compound & space group & system & theory & remark & result \\
\hline
MgRh$_{2}$NiN & #123 & Va$_\text{N}^{×}$, supercell size: 30 atoms & GGA-PBEsol & - & density of electronic states g(E) within roughly 0.4 eV on either side of the Fermi level 0.745 states/eV per atom \\
CaPd$_{2}$In$_{7}$ & #139 & In$_\text{Pd}^{×}$, supercell size: 30 atoms & GGA-PBEsol & - & density of electronic states g(E) within roughly 0.4 eV on either side of the Fermi level 0.348 states/eV per atom \\
TiRh$_{3}$Au$_{5}$ & #44 & - & GGA-PBEsol & - & density of electronic states g(E) within roughly 0.4 eV on either side of the Fermi level 0.761 states/eV per atom; energy relative to the composition-weighted average of TiRh$_{8}$ and TiAu$_{8}$ in their I4/mmm forms 2.201 meV/atom \\
IrB$_{3}$ & #187 & Va$_\text{B}^{×}$ (4-fold site), supercell size: 72 atoms & HSE & - & density of electronic states g(E) within roughly 0.4 eV on either side of the Fermi level 0.319 states/eV per atom \\
ZrNi$_{2}$Cu & #139 & - & SOGGA & - & density of electronic states g(E) within roughly 0.4 eV on either side of the Fermi level 0.447 states/eV per atom \\
Yb$_{7}$Au$_{3}$ & #186 & Yb$_\text{i}^{×}$, supercell size: 40 atoms & v2-sregTM & - & density of electronic states g(E) within roughly 0.4 eV on either side of the Fermi level 0.644 states/eV per atom \\
SrTcO$_{3}$ & #74 & Va$_\text{Sr}^{×}$, supercell size: 30 atoms & SCAN & - & density of electronic states g(E) within roughly 0.4 eV on either side of the Fermi level 0.604 states/eV per atom \\
Nb$_{2}$CoNi$_{3}$ & #194 & - & r²SCAN+rVV10 & - & density of electronic states g(E) within roughly 0.4 eV on either side of the Fermi level 1.225 states/eV per atom; spin polarization near the Fermi level 0.34 %; maximum local spin moment 1.581 μ_B \\
hafnium lead carbide MAX phase & - & Si$_\text{C}$, 1 in every 8 substituted & optB88-vdW & - & density of electronic states g(E) within roughly 0.4 eV on either side of the Fermi level 0.391 states/eV per atom \\
SrLa$_{3}$Al$_{8}$ & #156 & Ga$_\text{Al}$ (site 1 of 4), 1 in every 24 substituted & rSCAN & - & density of electronic states g(E) within roughly 0.4 eV on either side of the Fermi level 0.572 states/eV per atom \\
TaPd & #129 & Al$_\text{Ta}$, 1 in every 16 substituted & HSE & - & density of electronic states g(E) within roughly 0.4 eV on either side of the Fermi level 0.354 states/eV per atom \\
LuAgSn & #157 & Bi$_\text{Sn}$ (next to 3 Ag and 6 Lu), 1 in every 9 substituted & HISS & - & density of electronic states g(E) within roughly 0.4 eV on either side of the Fermi level 0.166 states/eV per atom \\
V2Al3 & P4/m & - & HSE & - & density of electronic states g(E) within roughly 0.4 eV on either side of the Fermi level 0.434 states/eV per atom \\
SnGe2 & Cm & - & vdW-DF2 & doubtful: the average over energy may be far from the value at the Fermi level itself, and can even change the other way & density of electronic states g(E) within roughly 0.4 eV on either side of the Fermi level 0.108 states/eV per atom \\
La$_{2}$CoCuC & #123 & Co$_\text{i}^{×}$, supercell size: 30 atoms & SOGGA11 & - & density of electronic states g(E) within roughly 0.4 eV on either side of the Fermi level 0.605 states/eV per atom \\
CuAu-type NbIr & - & Rh$_\text{Nb}$, 6.25% Rh doping & r²SCAN & - & density of electronic states g(E) within roughly 0.4 eV on either side of the Fermi level 0.706 states/eV per atom \\
Ti4NbCN4 & R3m & neutral N vacancy (site 2 of 4), 40-atom cell & r²SCAN & - & density of electronic states g(E) within roughly 0.4 eV on either side of the Fermi level 0.378 states/eV per atom \\
La$_{2}$Pd$_{4}$GaAl$_{3}$ & #21 & Va$_\text{Al}^{×}$ (4-fold site), supercell size: 30 atoms & r²SCAN+SOC & - & density of electronic states g(E) within roughly 0.4 eV on either side of the Fermi level 0.640 states/eV per atom \\
Zr$_{6}$NbMoC$_{8}$ & #12 & Nb$_\text{Zr}^{×}$ (site 3 of 3), supercell size: 48 atoms & r²SCAN+SOC & - & density of electronic states g(E) within roughly 0.4 eV on either side of the Fermi level 0.240 states/eV per atom \\
IrPt$_{2}$CuAl$_{8}$ & #21 & Cu$_\text{Pt}^{×}$ (next to 8 Al and 2 Ir), supercell size: 36 atoms & LDA & - & density of electronic states g(E) within roughly 0.4 eV on either side of the Fermi level 0.413 states/eV per atom \\
Ta$_{6}$GeSe$_{11}$ & #143 & distant pair & r²SCAN+D3(BJ) & - & density of electronic states g(E) within roughly 0.4 eV on either side of the Fermi level 0.623 states/eV per atom; pairwise interaction energy ΔE$_{int}$ (positive = repulsive) 0.055 eV \\
Rb$_{2}$NaNbOF$_{5}$ & #107 & Va$_\text{F}^{×}$ (2-fold site), supercell size: 30 atoms & WC & doubtful: the average over energy may be far from the value at the Fermi level itself, and can even change the other way & density of electronic states g(E) within roughly 0.4 eV on either side of the Fermi level 0.328 states/eV per atom \\
Ni$_{5}$GaAs & #123 & Si$_\text{As}$, 1 in every 4 substituted & GGA-PBEsol & - & density of electronic states g(E) within roughly 0.4 eV on either side of the Fermi level 0.621 states/eV per atom \\
La$_{2}$Rh$_{4}$GaSn$_{3}$ & #115 & Ga$_\text{La}^{×}$, supercell size: 30 atoms & optB88-vdW & - & density of electronic states g(E) within roughly 0.4 eV on either side of the Fermi level 0.602 states/eV per atom \\
LaRhAsO & P4/nmm & neutral La vacancy, 32-atom cell & rMS-RPBEl & - & density of electronic states g(E) within roughly 0.4 eV on either side of the Fermi level 0.359 states/eV per atom \\
HfRh6Si4 & P-6m2 & Co substituting for Rh (5-fold site), 1 in 18 & GGA-PBEsol & - & density of electronic states g(E) within roughly 0.4 eV on either side of the Fermi level 0.419 states/eV per atom \\
Ti3Ta2NbRu6 & P-3m1 & Zr substituting for Ta, 1 in 8 & r²SCAN & - & density of electronic states g(E) within roughly 0.4 eV on either side of the Fermi level 0.945 states/eV per atom \\
LaPdHg & P31m & neutral Hg-on-Pd antisite (next to 6 Hg and 3 La), 27-atom cell & GGA-PBEsol & - & density of electronic states g(E) within roughly 0.4 eV on either side of the Fermi level 0.669 states/eV per atom \\
L12 FePt$_{3}$ & - & Rh$_\text{Fe}$, 1 in every 8 substituted & AM05 & not the ground state & density of electronic states g(E) within roughly 0.4 eV on either side of the Fermi level 1.140 states/eV per atom; spin polarization near the Fermi level -31.09 %; total magnetic moment per cell 29.05 μ_B; maximum local spin moment 3.265 μ_B \\
Cu$_{2}$In & #227 & B$_\text{i}^{×}$, supercell size: 24 atoms & HSE12s & - & density of electronic states g(E) within roughly 0.4 eV on either side of the Fermi level 0.173 states/eV per atom \\
Mg$_{2}$Ir$_{3}$Zn$_{3}$ & #38 & Co$_\text{Ir}$ (site 2 of 2), 1 in every 9 substituted & HSE & doubtful: the run may have ended in a false, metastable or unconverged electronic or spin state & density of electronic states g(E) within roughly 0.4 eV on either side of the Fermi level 0.258 states/eV per atom; spin polarization near the Fermi level -0.21 %; total magnetic moment per cell 1.921 μ_B; maximum local spin moment 2.016 μ_B \\
ordered Mg$_{4.75}$Cd$_{0.25}$Au$_{3}$ & #149 & - & SCAN & doubtful & density of electronic states g(E) within roughly 0.4 eV on either side of the Fermi level 0.318 states/eV per atom \\